DFT results

4H-silicon carbide, interstitial Na atom, 4H phase, in the +1 charge state; PBEsol (remark: from a small supercell, whose images affect the defect strongly); Na–C distance to the 3 nearest C neighbors 2.08 Å; Na–C stretching force constant for the 3 nearest C neighbors 7.9 eV/Å²; Na–Si distance to the 3 nearest Si neighbors 2.19 Å; Na–Si stretching force constant for the 3 nearest Si neighbors 10.0 eV/Å²; distance from Na to each of its 4th through 6th closest C neighbors 2.37 Å; Na–C stretching force constant for the 4th to 6th nearest C atoms 1.8 eV/Å²